DFT results

## ZnSnCl₆, isolated sheet, using the ZnGeCl₆ cell parameters
r2SCAN meta-GGA results
remark: doubtful
hole conductivity effective mass (directional harmonic mean): 2.014 m0

## SnSi₅C₆ (Cm, No. 8), uniaxially strained by +1.5% along [001]
TPSS results
hole conductivity effective mass (directional harmonic mean): 0.668 m0

## GeSi₂O₆ (C2, No. 5), (001) in-plane biaxial strain of -1%
r2SCAN meta-GGA results
remark: doubtful
hole conductivity effective mass (directional harmonic mean): 3.432 m0

## LiZn₂InS₄ (I4̄2m, No. 121), at p = 0.5 GPa
DFT (PBE) results
hole conductivity effective mass (directional harmonic mean): 0.469 m0

## BaSrHfZrO₆ (P2/m, No. 10), at p = 4 GPa
RPBE results
remark: doubtful
hole conductivity effective mass (directional harmonic mean): 1.441 m0

## HfZr3O8 (P2)
SCAN results
hole conductivity effective mass (directional harmonic mean): 2.173 m0

## La₂ScAlO₆ (I4/m, No. 87), (001) biaxial strain, ε_∥ = +1.6%, ε_⊥ = 0
r2SCAN meta-GGA results
remark: doubtful
hole conductivity effective mass (directional harmonic mean): 1.168 m0

## In₂GaAlO₆ (R3, No. 146), uniaxially strained by +1% along [0001]
DFT (PBE) results
hole conductivity effective mass (directional harmonic mean): 1.707 m0
ΔE vs. the undeformed cell: 0.591 meV/atom
tension-positive uniaxial stress: 2.003 GPa

## cubic STO (Pm3̄m, No. 221), (111) biaxial strain, ε_∥ = -4.5%, ε_⊥ = 0
GLLB-SC results
remark: doubtful
hole conductivity effective mass (directional harmonic mean): 1.373 m0

## Mg2TiGeO6 (R3), at 10 GPa
DFT (PBE) results
hole conductivity effective mass (directional harmonic mean): 1.530 m0

## MgZnO₂ (Cm, No. 8), uniaxially strained by +3% along [010]
DFT (PBE) results
hole conductivity effective mass (directional harmonic mean): 1.019 m0
ΔE vs. the undeformed cell: 3.765 meV/atom
tension-positive uniaxial stress: 3.285 GPa

## Y₉Sc₂InN₁₂ (C2/m, No. 12), uniaxially strained by +1% along [001]
DFT (PBE) results
hole conductivity effective mass (directional harmonic mean): 0.438 m0
ΔE vs. the undeformed cell: 1.244 meV/atom
tension-positive uniaxial stress: 2.948 GPa